NiCp2 adsorbed on Ir(111), with a quarter layer of O in fcc hollows (2×2), not dissociated, surface concentration 0.98E14 cm-2; vdW-DF2 (remark: partly dissociated, with a bond stretched by over 18%); closest bonding distance of adsorbate Ni to surface Ir 2.56 Å